First-principles data

[rev-vdW-DF2] Hf(CH3NCH2)(N(CH3)2) on the Hf/N-terminated HfN(100) surface (remark: this method missed its lab check; the program warned about an electronic state): formation energy referenced to solid Hf and gas-phase CH4, NH3 and H2 = 1.73 eV
[RPBE//r2SCAN+rVV10] surface-fluorinated bixbyite In2O3(111) (F coverage: 3.4 atoms/nm²), reaction In(acac)2* + F* + Hacac(g) → In(acac)3* + HF(g) at a top In atom (originally bonded to 3 O and 3 F), 1.78 nm² supercell (remark: not checked against measurements; a state may be metastable): ΔE of ligand uptake = 2.02 eV
[r2SCAN] reduced-density amorphous InGaZnO4 (ρ = 5.53 g cm⁻³), O atom (bonded to 3 In and 1 Zn; 2.60 Å from the defect) at an O vacancy (charge +2; the missing O was bonded to 3 In; nearest metals In at 2.3 Å, In at 2.4 Å, In at 3.0 Å, Ga at 3.5 Å and In at 3.6 Å) (remark: not checked against measurements; a learned potential made the glass; includes a lasting rearrangement of the glass; without the cell's charged background, about 0.2 eV higher per unit of positive charge; with the core hole its sign may differ): O 1s binding energy shift in the initial-state approximation, relative to the O mean in the pristine film = 0.04 eV, O 1s BE shift (initial state only, same atom, defective minus pristine) = 0.61 eV
[transition-state theory on rev-vdW-DF2//r2SCAN+rVV10] bare W(110), reaction Ta(NMe2)5 → Ta(NMe2)4* + NMe2* (Ta(NMe2)5 = pentakis(dimethylamido)tantalum), 1.13 nm² cell, gas at 10 Pa (remark: this method missed its lab check on sticking probabilities; the adsorbed molecule has a nearly broken bond): Arrhenius activation energy of the reaction from the adsorbed state at 250 °C = 0.05 eV, log10 of the forward rate constant from the adsorbed state (s⁻¹) at 250 °C = 11.9
[rev-vdW-DF2] reaction Ru(CH2CHCHCH2)(PhEt)(g) + H2(g) → Ru(s) + PhEt(g) + 2 C2H4(g), PhEt: ethylbenzene (remark: this method missed its lab check, putting depositions too far uphill): reaction energy without zero-point or thermal corrections = -0.87 eV, free energy of reaction, ΔGr, at 200 °C and a partial pressure of 1 bar for each gas = -1.82 eV, free energy of reaction, ΔGr, at 300 °C and a partial pressure of 1 bar for each gas = -2.04 eV, free energy of reaction, ΔGr, at 400 °C and a partial pressure of 1 bar for each gas = -2.25 eV
[transition-state theory on rev-vdW-DF2//r2SCAN+rVV10] pristine Co(0001), reaction MoO2Br2 → MoO2Br* + Br*, in-plane cell area 0.84 nm², pressure of the gas 10 Pa (remark: this method missed its lab check on sticking probabilities; the adsorbed molecule has a nearly broken bond): log10 of the forward turnover frequency in s⁻¹ at 250 °C, neglecting the reverse reaction = 4.1
[ωB97X-D3(BJ)] gaseous CFI2, name: fluorodiiodomethyl radical: stockholder (Hirshfeld) charge on C = -0.05 e, stockholder (Hirshfeld) charge on F = -0.06 e, partial charge per I atom (Hirshfeld) = 0.05 e, Hirshfeld spin population on the C atom = 0.62, Hirshfeld spin population on the F atom = 0.11, per-atom I Hirshfeld spin population = 0.14
[rev-vdW-DF2] OSiO adsorbed on Mo(110) (remark: this method missed its lab check): formation energy referenced to gas-phase H2O, SiH4 and H2 = -3.30 eV
[a collision-limit estimate on PBE0-D3(BJ)] gas-phase reaction SiI(OMe)3 → SiI(OMe)2 + OMe (remark: not checked against measurements): log10 of an upper bound on the high-pressure rate constant in s⁻¹ at 200 °C = -31.5, log10 of an upper bound on the high-pressure rate constant in s⁻¹ at 300 °C = -22.6, log10 of an upper bound on the high-pressure rate constant in s⁻¹ at 400 °C = -16.3
[detailed balance with unit sticking on r2SCAN+rVV10//rev-vdW-DF2] adsorbed HCl on Si/Ti-terminated Ti5Si3(0001) (remark: the same calculation in rev-vdW-DF2 missed its lab check on binding energies; run without spin, with rev-vdW-DF2's change with spin added; the program warned about an electronic state): log10 k_des (s⁻¹) at 200 °C = 9.2, log10 k_des (s⁻¹) at 300 °C = 10.1, log10 k_des (s⁻¹) at 400 °C = 10.6
[r2SCAN+rVV10] polar orthorhombic (Pca21) Hf0.5Zr0.5O2 with Ge on 6.25% of the cation sites, (001) film at 0% biaxial strain, one quasi-random Hf15Zr15Ge2O64 cell, uniform polarization reversal with oxygen crossing the cation planes, through Pbcm: average anion displacement relative to the cations = 0.788 Å, effective charge per anion over the polarization reversal path = -2.04 e
[r2SCAN+rVV10] amorphous Al2O3 with 7.2 OH/nm², reaction O-H* + MoOCl4 → O-MoOCl3* + HCl at a full inhibitor layer of bis(dimethylamino)dimethylsilane (bound by SiMe2(NMe2)2 + H* → SiC4H12N* + C2H7N; 1.8 per nm²), less one molecule per cell,, surface cell area 1.11 nm² (remark: one patch of a glass that a learned potential made; the slab has a lower form): atoms-in-molecules (AIM) charge of the reacting O atom at the transition state = -1.25 e, atoms-in-molecules (AIM) charge of the reacting H atom at the transition state = 0.53 e, atoms-in-molecules (AIM) charge of the reacting Mo atom at the transition state = 2.50 e, atoms-in-molecules (AIM) charge of the reacting Cl atom at the transition state = -0.62 e
[optB88-vdW//r2SCAN+rVV10] H-terminated Si0.5Ge0.5(100)-(2×1) (one H per dimer atom), reaction Ge-H* + BuSH → Ge-SBu* + H2 (BuSH = butanethiol), surface cell area 1.22 nm² (remark: not checked against measurements; one random arrangement of the alloy): reaction energy from the separated reactants to the adsorbed products = -0.81 eV, overall reaction energy, separated reactants to separated products = -0.76 eV, reaction energy for desorption of the gaseous product = 0.05 eV
[LAK + Landauer transport] C54 TiSi2(001) / about 5 Å of melt-quenched TiN / C54 TiSi2(001) junction, the lowest in energy of 3 small samples, listed from the bottom up, close-packed rows parallel, with a the shortest axis and c the longest (remark: the same calculation in r2SCAN missed its lab check on sharp joins of pure metals; a learned potential made the glass; the film has reacted with the leads): Sharvin-corrected specific resistance = 4.25 fΩ m², mean probability of electron backscattering at the interface = 69.7 %, areal Landauer conductance = 0.1639 ×10¹⁵ S/m²
[PBE0-D3(BJ)/SMD//B3LYP-D4] the aqueous cleavage of the Ge-Sn bond of GeF3-SnH3 (a cluster model of GeSn) by HF2⁻, 3 further explicit waters, etchant at 1 mol/L, associative path (remark: this method missed its lab check; the change with temperature is unreliable; B3LYP-D4 and ωB97M-V disagree, so the saddle may be misplaced): base-10 logarithm of the per-bond Eyring rate in s⁻¹ at 80 °C and an etchant concentration of 1 mol L⁻¹ = -5.6
[r2SCAN+rVV10] wurtzite GaN with Y on 33.3% of the cation sites, (0001) film at +3% biaxial strain, one quasi-random Ga32Y16N48 cell, single domain: clamped-ion piezoelectric constant e33 = -0.63 C/m², e33, ionic part = 2.85 C/m², unrelaxed-ion elastic constant C33 = 316 GPa
[HSE06] rutile GeO2 (P42/mnm), vacancy of Ge next to interstitial H, charge -2, spin 1/2, about Cs symmetry, nucleus: Ge with 6 O at 1.78 to 1.95 Å, 3.37 Å from the atom with the most spin, mean of 2 alike: ⁷³Ge quadrupolar coupling constant = 44.7 MHz, η = 0.49, Voronoi atomic spin population ρ = -0.001 electrons
[scalar-relativistic Hartree-Fock] an isolated pair of neutral F and Fe atoms, lowest electronic state found, head-on collision, by centre-of-mass energy (remark: not checked against measurements): closest-approach distance at 1 eV = 1.390 Å, closest-approach distance at 3 eV = 1.335 Å, closest-approach distance at 10 eV = 1.207 Å, closest-approach distance at 30 eV = 1.021 Å, closest-approach distance at 100 eV = 0.765 Å, closest-approach distance at 300 eV = 0.565 Å
[r2SCAN] scandium trialuminide (Pm-3m), substrate-free layer, 0.71 nm thick, parallel to the (111) plane, thickness: 3 atomic layers, top-side adsorbate: ordered N at 3.5 atoms/nm², temperature: 300 K, transport direction: [1-21] (remark: not checked against measurements; for the clean film: very sensitive to the Fermi level): ballistic conductance normalised by that of the bare film for the same transport direction = 1.48
[PBEsol + Kubo-Greenwood] tantalum(IV) carbide (Fm-3m), randomly distributed substitutional Si on Ta sites, Ta-site fraction 24%, overall site fraction 12.0/100, no phonons, direction-averaged (remark: not checked against measurements): ρ_res = 91.8 uOhm cm, concentration-normalised residual resistivity of the defects = 7.6 μΩ cm per % of sites
[optB88-vdW//rev-vdW-DF2] H adsorbed on the Ir(111) surface with 2.5 preadsorbed EtCp ligands per nm², supercell area of 1.61 nm² (remark: the same calculation in rev-vdW-DF2 missed its lab check on clean surfaces): formation energy with H2(g) as the reference state = -0.38 eV
[transition-state theory on HSE06-D3(BJ)//r2SCAN+rVV10] Si(001)-(2×1):H with one Sb atom immediately below the reaction site, which is itself not part of the H coverage, reaction Si2H6(g) → SiH3* + SiH3* (dissociative adsorption) at the two atoms of one dimer (bare Si and bare Si), 2.36 nm² supercell (remark: r2SCAN+rVV10 missed its lab check on barriers; a lower path may exist): log₁₀ of the first-order rate constant for reaction from the adsorbed state, in s⁻¹, at 800 °C = 4.9, log₁₀ of the first-order rate constant for reaction from the adsorbed state, in s⁻¹, at 1000 °C = 6.0
[PBEsol (partly with r2SCAN force constants) + T-matrix and Boltzmann transport] 3C-carborundum (F-43m), titanium replacing silicon (TiSi), electrically neutral, 1x10^20 defects/cc (remark: the same calculation in r2SCAN missed its lab check; from a small supercell, whose images affect the defect strongly): mode-averaged phonon-defect scattering rate at 2 THz with only the interatomic force constants (IFCs) perturbed = 0.16 ns⁻¹, mode-averaged phonon-defect scattering rate at 3 THz with only the interatomic force constants (IFCs) perturbed = 0.82 ns⁻¹, mode-averaged phonon-defect scattering rate at 4 THz with only the interatomic force constants (IFCs) perturbed = 2.8 ns⁻¹, mode-averaged phonon-defect scattering rate at 6 THz with only the interatomic force constants (IFCs) perturbed = 21 ns⁻¹, mode-averaged phonon-defect scattering rate at 8 THz with only the interatomic force constants (IFCs) perturbed = 78 ns⁻¹, mode-averaged phonon-defect scattering rate at 12 THz with only the interatomic force constants (IFCs) perturbed = 26 ns⁻¹
[r2SCAN] amorphous In-Ga oxide (In:Ga = 1:5), In atom (neighbours O at 2.09, 2.12, 2.16, 2.19 and 2.29 Å; nearest metal Ga at 3.05 Å; 5.21 Å from the defect) at an O vacancy holding one H (charge 0; as H on metal; the missing O was bonded to 3 Ga; nearest metals Ga at 1.8 Å, Ga at 2.0 Å, Ga at 2.7 Å, Ga at 3.1 Å and Ga at 3.4 Å) (remark: a learned potential made the glass; this form is never the stable one in HSE06): site-projected s spin magnetisation (PAW sphere) = 0.003 electrons, atomic p spin population (PAW sphere) = -0.001 electrons, d spin density integrated over the atom's PAW sphere = 0.000 electrons
[scalar-relativistic r2SCAN] free pair of neutral vanadium and arsenic atoms, lowest state found, referenced to the free atoms (remark: not checked against measurements): interaction energy ΔE_int at 0.25 Å = 8146.1 eV, interaction energy ΔE_int at 0.3 Å = 5297.3 eV, interaction energy ΔE_int at 0.35 Å = 3649.6 eV, interaction energy ΔE_int at 0.4 Å = 2561.1 eV, interaction energy ΔE_int at 0.45 Å = 1777.1 eV, interaction energy ΔE_int at 0.5 Å = 1265.3 eV
[r2SCAN+rVV10] bare GaAs(111)A(2×2) slab, reaction SiH4(g) → SiH3* + H* (dissociative adsorption; SiH3 goes to the As atom and H to the Ga atom) at two bonded surface atoms (bare Ga and bare As), 1.66 nm² supercell (remark: not checked against measurements): E_ads before reaction (negative = bound) = -0.23 eV, overall reaction energy, from the separated reactants to the product = 0.03 eV
[r2SCAN] Al at the coincidence interface of Cu(111) with Ta-terminated trigonal Ta2N(0001), one solute atom per 0.72 nm², matched at 13:9 surface cells, rotated by 13.9°, Ta2N strained by -1.2% and -1.2% (remark: not checked against measurements; an idealized interface, with no sites tried inside the Ta2N): min E_seg vs. substitutional solute in bulk Cu (E_seg < 0: segregation favored) = -0.11 eV
[transition-state theory on r2SCAN+rVV10] amorphous MoO3 with 4.1 OH per nm² (a model of molybdenum's native oxide), reaction SiMe2(NMe2)2 → SiMe2(NMe2)* + NMe2* (SiMe2(NMe2)2 = bis(dimethylamino)dimethylsilane), 1.46 nm² cell, gas at 10 Pa (remark: this method missed its lab check on sticking probabilities; a structure isn't fully relaxed; an electron probably moves on adsorption; one patch of a glass that a learned potential made; the adsorbed molecule is an ion; with estimated vibrations): log10 of the frequency factor for reaction of the adsorbed molecule in s⁻¹ at 250 °C = 12.1, log10 of the forward rate constant from the adsorbed state (s⁻¹) at 250 °C = 1.3
[r2SCAN] In-Ga-Zn oxide (amorphous, 1:3:6 metal atomic ratio), O atom (bonded to 1 In and 3 Zn; 3.38 Å from the defect) at interstitial H (charge +1; as a hydroxyl; nearest metals Zn at 2.4 Å, Zn at 2.5 Å, Zn at 2.7 Å, Ga at 2.9 Å and In at 2.9 Å) (remark: not checked against measurements; a learned potential made the glass; without the cell's charged background, about 0.2 eV higher per unit of positive charge; with the core hole its sign may differ): O 1s binding energy shift in the initial-state approximation, relative to the O mean in the pristine film = 0.55 eV, O 1s BE shift (initial state only, same atom, defective minus pristine) = 0.08 eV
[scalar-relativistic r2SCAN] free pair of neutral nitrogen and cobalt atoms, lowest state found, referenced to the free atoms (remark: not checked against measurements): interaction energy ΔE_int at 0.4 Å = 764.0 eV, interaction energy ΔE_int at 0.45 Å = 547.0 eV, interaction energy ΔE_int at 0.5 Å = 386.6 eV
[optB88-vdW//rev-vdW-DF2] an adlayer of CH3O on Si-terminated HfSi(210) (axes b < c < a), 1.07 nm² cell (remark: not checked against measurements): adlayer energy of formation normalized per adsorbate, 0.9 adsorbates per nm², reference gases CH4, H2O and H2 = -0.50 eV, adlayer energy of formation normalized per adsorbate, 1.9 adsorbates per nm², reference gases CH4, H2O and H2 = -0.52 eV, adlayer energy of formation normalized per adsorbate, 3.7 adsorbates per nm², reference gases CH4, H2O and H2 = -0.49 eV, adlayer energy of formation normalized per adsorbate, 5.6 adsorbates per nm², reference gases CH4, H2O and H2 = -0.33 eV, adlayer energy of formation normalized per adsorbate, 7.5 adsorbates per nm², reference gases CH4, H2O and H2 = -0.22 eV
[r2SCAN] rutile (titanium(IV) oxide), silicon replacing titanium (SiTi): nearest-neighbor Si-O distance (charge state +2) = 1.70 Å, off-center displacement of Si (charge state +2) = 0.25 Å, nearest-neighbor Si-O distance (charge state +1) = 1.79 Å, off-center displacement of Si (charge state +1) = 0.06 Å, nearest-neighbor Si-O distance (charge state 0) = 1.79 Å, off-center displacement of Si (charge state 0) = 0.00 Å